compound & system & method & remark & ⁷¹Ga C_Q [MHz] \\
\hline
amorphous InGaZnO4 (cooled at 3 K/ps) & Ga atom (bonded to 5 O at 1.88 to 2.18 Å), defect-free, quenched sample 1 & HSE06 on r2SCAN geometries & such values missed their lab check; a learned potential made the glass; the sign means little, as η is near 1 & -17.1 \\